Computed values

ordered In₀.₁₂₅Ga₀.₈₇₅Te₀.₃₇₅Se₀.₆₂₅ [P3m1], under biaxial strain of -3% in the (0001) plane / HSE06+D3 / calculated smallest direct gap 0.957 eV / strain energy 17.73 meV atom⁻¹ / average in-plane normal stress (+ tensile, − compressive) -3.476 GPa
ZnRhSr₂ [P2₁/m] / DFT (r2SCAN) / lattice parameter a 6.280 angstrom / unit-cell parameter b 4.315 angstrom / length of lattice vector c 8.889 angstrom / ρ 5.037 g/cm³ / ⟨dNN⟩ 2.842 angstrom / conventional unit cell angle β 109.9 °
AlMnCr [I4mm] / MACE-MPA-0 (machine-learned potential) / modulus of rigidity (Hill average) 98.91 GPa / Young's modulus E in the Hill approximation 243.4 GPa / C11 267.8 GPa / C12 91.48 GPa / C13 95.91 GPa / C33 251.4 GPa
Zn₃Be₂Se₅ [R3m] / mTASK / hole effective mass (harmonic mean over directions) 0.430 m0
HgKRbSb [P3̄m1] / WC (remark: doubtful: it includes the strain energy of another functional's geometry) / formation enthalpy -0.3 eV atom⁻¹
BaSrCaFeSe6 [P42/mmc] / DFT (PBEsol) / ρ 5.135 g/cm³ / ⟨dNN⟩ 2.620 angstrom / lattice parameter a 7.151 angstrom / length of lattice vector c 10.05 angstrom / Se-site bond distance averaged over the first neighbor shell 2.342 angstrom
ordered K₀.₂₅Li₀.₇₅TaO₃ [Im3̄] / vdW-DF-cx / calculated band gap 3.0 eV
AlV₃ [Cmcm] / vdW-DF-cx / average DOS within approximately ±0.2 eV of the Fermi level 0.747 states/eV per atom
ordered LiGa₀.₅Al₀.₅Se₀.₇₅S₁.₂₅ [P1] / DFT (r2SCAN) (remark: doubtful) / CBM effective mass 0.45 m0
ordered In₀.₈₇₅Ga₀.₁₂₅P₀.₆₂₅Sb₀.₃₇₅ [R3m], under biaxial strain of +1.5% in the (0001) plane / MACE-MPA-0+D3(BJ) (machine-learned potential) / strain energy 4.136 meV atom⁻¹ / average in-plane normal stress (+ tensile, − compressive) 1.545 GPa
BaLuCuS2Se [Cmcm] / vdW-DF2 (remark: doubtful: it includes the strain energy of another functional's geometry) / formation enthalpy -1.7 eV atom⁻¹
Li2InNiF8 [Cmmm], at 6 GPa / DFT (r2SCAN) / atomic volume 10 A^3/atom
AlW₂C [P6₃/mmc] / WC (remark: doubtful: it includes the strain energy of another functional's geometry) / formation enthalpy 0.0 eV atom⁻¹
Pb₂CoMn₃V₂ [R3m] / HSE12s / atomic volume 14 A^3/atom
TaY₂As₃O [Immm] / SevenNet-0 (machine-learned potential) / softest optical mode frequency at q = 0 (negative if unstable) 22.97 cm⁻¹
PbGeSi4N8 [I-4] / GFN1-xTB (tight binding) / compression modulus 161 GPa
GaAu₂Ti [P4/mmm] / PBEsol+SOC / net magnetic moment μ 0.2 μ_B/atom
Ni₄PdPtFe₂ [Pmm2] / LAK / average DOS within approximately ±0.2 eV of the Fermi level 0.530 states/eV per atom / spin polarization near the Fermi level -54.17 % / largest local magnetic moment (spin contribution) 3.418 μB
MoSiC₂ [P4̄m2], P = 5 GPa / DFT (LDA) / atomic volume 11 A^3/atom
Y4SeS4 [C2/m], on the lattice of Sc4SeS4 / DFT (r2SCAN) / ⟨dNN⟩ 2.596 angstrom / average of the 6 shortest interatomic distances from the Y site 2.660 angstrom
CrLi₂Cl₄ [C2/m] / hybrid DFT (HSE06) / lattice parameter a 7.470 angstrom / unit-cell parameter b 10.07 angstrom / length of lattice vector c 3.755 angstrom / ρ 2.449 g/cm³ / ⟨dNN⟩ 2.433 angstrom / conventional unit cell angle β 94.17 °
ordered Mg₀.₂₅Cd₀.₂₅Hg₀.₅S [P3m1] / hybrid DFT (HSE06) / calculated smallest direct gap 1.091 eV
NaH₆PO₆ [P2₁2₁2₁] / DFT (PBEsol) (remark: without LO-TO splitting) / highest Γ-point phonon frequency 3546 cm⁻¹
SnCdAg₂SSe₃ [Amm2] / PBEsol+D3(BJ) / calculated band gap 0.0 eV